| compound | symmetry | system | theory | remark | defect formation energy at mid-gap [eV] |
|---|---|---|---|---|---|
| KGeO(PO4) | Pna21, #33 | gallium dopant on a germanium site (GaGe), site 4a at 0.13 0.5 0.56, in the growth that favours it most | r2SCAN with HSE06 band edges | - | 0.29 |
| CoGeTe | Pbca, #61 | antimony dopant on a tellurium site (SbTe), in the growth that favours it most | r2SCAN with HSE06 band edges | - | 0.44 |
| Sr3Al2P4 | C2/c, #15 | phosphorus antisite on the aluminum site (PAl), in the growth that favours it most | r2SCAN with HSE06 band edges | further charges may be stable | 1.38 |
| Ba2MgSi2O7 | P-421m, #113 | fluorine dopant on an oxygen site (FO), site 4e at 0.36 0.86 0.75, in the growth that favours it most | r2SCAN with HSE06 band edges | - | 0.02 |
| AgMg2AlSe4 | I-42m, #121 | fluorine dopant on a selenium site (FSe), in the growth that favours it most | r2SCAN+rVV10 with HSE06 band edges | - | 1.96 |
| Sc2O2S | P63/mmc, #194 | nitrogen dopant on an oxygen site (NO), in the growth that favours it most | r2SCAN with HSE06 band edges | further charges may be stable | 0.71 |
| CsOH | Pnma, #62 | sulfur dopant on an oxygen site (SO), in the growth that favours it most | r2SCAN with HSE06 band edges | further charges may be stable | 0.87 |
| SrTiN2 | P4/nmm, #129 | native strontium interstitial (Sr_i), in the growth that favours it most | r2SCAN with HSE06 band edges | further charges may be stable | 2.12 |
| ordered CdSe0.25S0.75 | R3m, #160 | missing cadmium atom (VCd), site 3a at 0 0 0, in the growth that favours it most | r2SCAN+rVV10 with HSE06 band edges | further charges may be stable | 1.45 |
| ordered W0.5Mo0.5Se2 | Cmm2, #35 | nickel dopant on a tungsten site (NiW), in the growth that favours it most | r2SCAN+rVV10 with HSE06 band edges | further charges may be stable | 2.19 |
| thortveitite-type In2Si2O7 | - | indium antisite on the silicon site (InSi), in the growth that favours it most | r2SCAN with HSE06 band edges | - | 3.15 |
| BaGe2P2 | P42mc | C on P's site, in the growth that favours it most | r2SCAN with HSE06 band edges | - | 2.71 |